Mo3Pt5 [Pmm2], +1.2% uniaxial strain along [100]; DFT-PBEsol; D(E) averaged from about 0.2 eV below to about 0.2 eV above E_F: 0.883 states/eV per atom; E(ε) − E(0): 1.627 meV per atom; uniaxial stress (tension positive): 2.920 GPa
rhombohedral Hg2Cd2KAs3 [R-3m, #166]; DFT-r2SCAN; D(E) averaged from about 0.2 eV below to about 0.2 eV above E_F: 0.041 states/eV per atom
A15 niobium stannide [Pm-3n, #223], +2.4% uniaxial strain along [001]; MS-PBEl; D(E) averaged from about 0.2 eV below to about 0.2 eV above E_F: 1.182 states/eV per atom
monoclinic AuNaSe2 [C2/m, #12]; DFT-r2SCAN; D(E) averaged from about 0.2 eV below to about 0.2 eV above E_F: 0.088 states/eV per atom
rhombohedral Cu2Ta2C [R-3m, #166]; DFT-PBEsol; D(E) averaged from about 0.2 eV below to about 0.2 eV above E_F: 0.337 states/eV per atom; Hill-averaged shear modulus G_H: 78.22 GPa; E_VRH: 206.6 GPa; elastic stiffness constant C11: 307.4 GPa; elastic stiffness constant C12: 154.1 GPa; elastic stiffness constant C13: 136.7 GPa
monoclinic Pt2Fe2V [C2/m, #12], +2% uniaxial strain along [010], other dimensions held; DFT-PBEsol (remark: doubtful); D(E) averaged from about 0.2 eV below to about 0.2 eV above E_F: 1.028 states/eV per atom; spin polarization near the Fermi level: -28.78 %; maximum atom-resolved spin moment: 2.581 μB; E(ε) − E(0): 4.466 meV per atom; uniaxial stress (tension positive): 5.395 GPa
AsS [P63/mmc], at 4.5 GPa; r²SCAN+D3(BJ); D(E) averaged from about 0.2 eV below to about 0.2 eV above E_F: 0.418 states/eV per atom; H − H(C2/c): 382.3 meV per atom
cubic ordered CdTe0.75S0.25 [Pm-3m, #221]; DFT-PBEsol; D(E) averaged from about 0.2 eV below to about 0.2 eV above E_F: 0.445 states/eV per atom
tetragonal Ag2USi2 [P4/nmm, #129]; PBEsol+SOC; D(E) averaged from about 0.2 eV below to about 0.2 eV above E_F: 1.499 states/eV per atom; maximum atom-resolved spin moment: 1.912 μB; maximum magnitude of the site-projected orbital moment: 2.931 μB
trigonal SnTa2S4Se2 [P3m1, #156]; rev-vdW-DF2; D(E) averaged from about 0.2 eV below to about 0.2 eV above E_F: 0.779 states/eV per atom
cubic Zn4NbMn [F-43m, #216], on the lattice of TiNbZn4; DFT-PBEsol; D(E) averaged from about 0.2 eV below to about 0.2 eV above E_F: 0.640 states/eV per atom; spin polarization near the Fermi level: 46.17 %; maximum atom-resolved spin moment: 2.719 μB
monoclinic SnMoSSe3 [Cm, #8]; optPBE-vdW; D(E) averaged from about 0.2 eV below to about 0.2 eV above E_F: 0.386 states/eV per atom
hexagonal GaZnHf [P6_3/mmc, #194], on the lattice of TiZnGa; DFT (LDA); D(E) averaged from about 0.2 eV below to about 0.2 eV above E_F: 0.286 states/eV per atom
Sc3Ir2Hg3 [P-62m], on the lattice of Sc3Ir2Ag3; MS-B86bl; D(E) averaged from about 0.2 eV below to about 0.2 eV above E_F: 0.619 states/eV per atom
monoclinic Zn3Ni2Ti2 [C2/m, #12], on the lattice of Hf2Ni2Zn3; DFT-r2SCAN; D(E) averaged from about 0.2 eV below to about 0.2 eV above E_F: 0.638 states/eV per atom
Cu2Al3 [P-3m1], -0.8% biaxial strain in the (10-10) plane; r²SCAN+D3(BJ); D(E) averaged from about 0.2 eV below to about 0.2 eV above E_F: 0.212 states/eV per atom